Simulation summary

compound & system & theory & remark & C_Q(¹⁷O) [MHz] & asymmetry parameter η of the electric field gradient tensor \\
\hline
amorphous InGaZnO$_4$ with a low mass density of 5.24 g cm⁻³ & O atom (bonded to 1 In, 1 Ga and 1 Zn; 3.13 Å from the defect) at an O vacancy holding two H (charge +2; as one H on metal and a hydroxyl; the missing O was bonded to 2 In and 2 Zn; nearest metals Zn at 1.9 Å, Zn at 2.0 Å, In at 2.3 Å, In at 2.7 Å and Ga at 3.5 Å) & r²SCAN & such values missed their lab check; a learned potential made the glass & 5.91 & 0.15 \\